Calculated properties

Task: estimate the GGA-PBEsol result for HfZr3Cu2 in P4mm.
Answer: C33 161.7 GPa, C44 69.94 GPa, νH 0.314, longitudinal wave speed cL in a polycrystal 4.702 km/s, speed of sound (shear waves, polycrystal) 2.451 km/s and Debye temperature from elastic constants 308.4 K

Task: estimate the GGA-PBEsol result for the indium aluminum oxide InAlO3 in R3m.
Answer: C33 323.1 GPa, C44 104.8 GPa, νH 0.305, longitudinal wave speed cL in a polycrystal 7.380 km/s, speed of sound (shear waves, polycrystal) 3.910 km/s and Debye temperature from elastic constants 587.1 K

Task: estimate the GGA-PBEsol result for the calcium copper indium sulfide CaCu2InS4 in I-42m.
Answer: C33 69.04 GPa, C44 18.87 GPa, νH 0.342, longitudinal wave speed cL in a polycrystal 4.710 km/s, speed of sound (shear waves, polycrystal) 2.308 km/s and Debye temperature from elastic constants 288.2 K

Q: What does GGA-PBEsol give for intermetallic Y3RuAl3Sn2 in P-62m?
A: The C33 is 168.3 GPa, the C44 is 81.94 GPa, the νH is 0.228, the longitudinal wave speed cL in a polycrystal is 5.248 km/s, the speed of sound (shear waves, polycrystal) is 3.115 km/s and the Debye temperature from elastic constants is 370.5 K.

Q: What does GGA-PBEsol give for Lu3Ni2Au in P4/mmm?
A: The C33 is 169.8 GPa, the C44 is 45.01 GPa, the νH is 0.321, the longitudinal wave speed cL in a polycrystal is 3.601 km/s, the speed of sound (shear waves, polycrystal) is 1.848 km/s and the Debye temperature from elastic constants is 233.1 K.

Task: estimate the GGA-PBEsol result for Zn8S5Te3 in P3m1.
Answer: C33 126.1 GPa, C44 22.99 GPa, νH 0.306, longitudinal wave speed cL in a polycrystal 4.529 km/s, speed of sound (shear waves, polycrystal) 2.393 km/s and Debye temperature from elastic constants 282.9 K

Task: estimate the GGA-PBEsol result for Ca2CdTeO6 in R3.
Answer: C33 128.7 GPa, C44 39.45 GPa, νH 0.334, longitudinal wave speed cL in a polycrystal 5.708 km/s, speed of sound (shear waves, polycrystal) 2.849 km/s and Debye temperature from elastic constants 403.1 K

Task: estimate the optPBE-vdW result for the lanthanum gallium indium oxide LaGaIn2O6 in R-3.
Answer: C33 180.6 GPa, C44 40.81 GPa, νH 0.306, longitudinal wave speed cL in a polycrystal 5.614 km/s, speed of sound (shear waves, polycrystal) 2.969 km/s and Debye temperature from elastic constants 402.3 K